crystal, system, functional, remark, interaction potential at an internuclear distance of 0.6 Å [eV], interaction potential at an internuclear distance of 0.7 Å [eV], interaction potential at an internuclear distance of 0.8 Å [eV], interaction potential at an internuclear distance of 0.9 Å [eV], interaction potential at an internuclear distance of 1 Å [eV], interaction potential at an internuclear distance of 1.1 Å [eV]
two-atom system of uncharged Mg and Sr in free space, "lowest electronic state found, relative to the separate atoms", scalar-relativistic MP2, not checked against measurements, 550.1, 326.0, 207.0, 140.0, 98.97, 71.05